Simulation summary

Formula, Space group, Theory, Shear modulus [GPa], Young's modulus (Y) [GPa]
Mg4Ag11Be, I4/mmm, r²SCAN, 22, 61
Hf2RuSb2, P-4m2, r²SCAN, 46, 121
CoIr2, R-3m, r²SCAN, 163, 416
Mg3SiO, P4/mbm, r2SCAN+rVV10, 70, 165
In2TeO5, Pnma, r²SCAN, 57, 151
Au6In5GeSe12, P1, r²SCAN, 7, 19
Li2CaMgAl2N4, P21, r²SCAN, 88, 209
Ca15LaHf15AsO48, P1, r²SCAN, 93, 233
CsZr5O2N4, P-3m1, r²SCAN, 95, 242
HgCd3In8Se16, P-4, r2SCAN+rVV10, 16, 42
CaCo3Ti4O12, Im-3, r2SCAN+U, 116, 297
MoO(PO4), P4/n, r²SCAN, 47, 109
CuP2O6, C2/c, r²SCAN, 28, 69
LiNi8Ga3O16, C2, r²SCAN, 65, 176
CdZn3In2Al2As4S4, Cmm2, r²SCAN, 31, 81
ZrPd3, P63/mmc, r²SCAN, 70, 186